1. ordered NaSbSe0.5S1.5 (C2/m): r²SCAN+D3(BJ) (remark: doubtful: it includes the strain energy of another functional's geometry) ΔE relative to the Pm configuration -4.178 meV atom⁻¹
2. NbPtAg3Pd (P1): DFT-HSE06 (remark: doubtful: it includes the strain energy of another functional's geometry) ΔE relative to the Pm configuration 0.070 meV atom⁻¹
3. ordered GaTe0.25Se0.75 (Cm): PBEsol+D3 (remark: doubtful: it includes the strain energy of another functional's geometry) ΔE relative to the Pm configuration -0.799 meV atom⁻¹
4. NiPdPt2Zr4 (P1), ordered, space group P1, 67% unlike pairs: BEEF-vdW (remark: doubtful: it includes the strain energy of another functional's geometry) ΔE relative to the Pm configuration -2.271 meV atom⁻¹
5. In4N3P (Cc): SCAN (remark: doubtful: it includes the strain energy of another functional's geometry) ΔE relative to the Pm configuration 3.149 meV atom⁻¹
6. ordered BaZnSe1.5S0.5 (C2/m): DFT-HSE06 ΔE relative to the Pm configuration 0.659 meV atom⁻¹
7. Bi2InSn2Tl (Cm): DFT-HSE06 (remark: doubtful: it includes the strain energy of another functional's geometry) ΔE relative to the Pm configuration -1.672 meV atom⁻¹
8. Co3Ni4RuSi4 (Cc): DFT-PBEsol ΔE relative to the Pm configuration 0.572 meV atom⁻¹
9. ordered MoS0.5Se1.5 (P-1): rev-vdW-DF2 ΔE relative to the Pm configuration 0.817 meV atom⁻¹
10. Pb3GeSe4 (C2/m): r²SCAN+rVV10 ΔE relative to the Pm configuration -5.083 meV atom⁻¹
11. ordered Ba0.5Sr0.5HBr2 (P1), ordered, space group P1, 67% unlike pairs: DFT-HSE06 ΔE relative to the Pm configuration 1.695 meV atom⁻¹
12. Cl3CsIIn2Tl (P1), ordered, space group P1, 45% unlike pairs: LAK (remark: doubtful: it includes the strain energy of another functional's geometry) ΔE relative to the Pm configuration -14.25 meV atom⁻¹
13. ordered Mg0.5Zn0.25Hg0.25Te (Amm2): DFT-HSE06 ΔE relative to the Pm configuration -0.573 meV atom⁻¹
14. MgZnO2 (Pmn21): MACE-MPA-0 (machine-learned potential) ΔE relative to the Pm configuration 1.856 meV atom⁻¹
15. ordered In0.75Ga0.25Te0.25Se0.5S0.25 (P1): rev-vdW-DF2 ΔE relative to the Pm configuration 9.299 meV atom⁻¹
16. PdPtNi2Si4 (P1), P1 order with 67% unlike pairs: optB88-vdW (remark: doubtful: it includes the strain energy of another functional's geometry) ΔE relative to the Pm configuration -1.606 meV atom⁻¹